DFT results

We ran HSE06 on substrate-free 1L 2H-MoS2 with one C adatom (remark: the same atoms are lower as another defect; not checked against measurements) and found that its binding energy of the free neutral atom to the sheet (positive if bound) is 2.30 eV.

We ran TASK on near-interface oxygen vacancy in a-Al2O3/a-InGa3Zn2O8 (interface 1, depth 1.2 Å into a-Al2O3, CN(Al) = 2, CN(Ga) = 1) (remark: one site in one model; a nearby site is lower; a lower state of another sort isn't counted; includes a wider rearrangement of the stack; not converged with the cell's size; a lower structure may be missing; the same calculation in HSE06 missed its lab check) and found that its Fermi level above the amorphous InGa3Zn2O8 VBM at which charge states +2 and 0 have equal formation energy is 2.36 eV.